Calculated properties

Calculations on a sheet of ZrSe2 with PET-OMat-S (machine-learned potential) yield an average two-dimensional elastic modulus E$_{2D}$ of 58.41 N/m. Calculations on a sheet of CdI2 with LDA yield an average two-dimensional elastic modulus E$_{2D}$ of 28.18 N/m.